DFT results

| Compound | Space group | Functional | States at the Fermi level [per eV per atom] |
|---|---|---|---|
| BiSc₂MoO₈ | Cmmm | r2SCAN | 0.14 |
| Gd₃AlO | Pm-3m | r2SCAN | 0.36 |
| HfVSb | I4/mmm | r2SCAN | 0.49 |
| Y₄SiAsS₂ | P2/m | r2SCAN | 0.21 |
| Rh5Pt4Ga4 | I4/m | r2SCAN | 0.82 |
| RhZn₂ | Pnma | r2SCAN | 0.32 |
| Ba₃Ag₄In₄ | Immm | r2SCAN | 0.71 |
| SrNi₂Sn | R-3m | r2SCAN | 0.56 |
| Fe2Rh | P4/mmm | r2SCAN | 0.31 |
| YZrRh | Pnma | r2SCAN | 0.89 |
| MgNbNiIr | F-43m | r2SCAN | 0.083 |
| MoFeNi | C2/m | r2SCAN | 0.71 |